Lu-Al compound Lu₃Al in P6₃/mmc, hexagonal by DFT (r2SCAN) -> calculated band gap E_g 0.0 eV
Tl2Ba3O6 in I4/mmm by hybrid DFT (HSE06) -> calculated minimum vertical gap between the valence and conduction bands 1.41 eV
Sr-Pd compound SrPd in Cmcm, orthorhombic by DFT (r2SCAN) -> bulk elastic modulus 43 GPa
Zr₆N₂H in Pnnm, orthorhombic by linear response in r2SCAN -> electron-phonon coupling parameter λ_el-ph 0.53